formula; space group; case; method; remark; result
rhombohedral antimony; R-3m, #166; isolated Cu solute atom; r2SCAN+rVV10; it replaces Sb; "solution energy referenced to the solute's elemental chemical potential 1.14 eV; solution energy at the solubility limit 1.14 eV; misfit volume ΔV -17.4 Å³ per solute atom"
hexagonal Mn2Ge; P6_3/mmc, #194; dilute substitutional B impurity at the Ge site (B_Ge); r²SCAN; with a chemical potential of -0.36 eV for the replaced atom; solution energy referenced to the solute's elemental chemical potential 0.41 eV
hexagonal TaRu7; P-6m2, #187; isolated As solute atom; r²SCAN; "it replaces Ru; with a chemical potential of 0.0 eV for the replaced atom"; solution energy referenced to the solute's elemental chemical potential -0.26 eV
titanium aluminum carbide 312 MAX phase; -; dilute substitutional O impurity at the C site (O_C); r²SCAN; with a chemical potential of -1.88 eV for the replaced atom; solution energy referenced to the solute's elemental chemical potential -5.78 eV